Calculated properties

compound, symmetry, theory, cell volume per atom [Å³/atom]
RbMnO2Cl3, "Pcca, orthorhombic", r²SCAN+U+rVV10, 23
Au2Sr3Ba2, "C2/m, monoclinic", r2SCAN meta-GGA, 42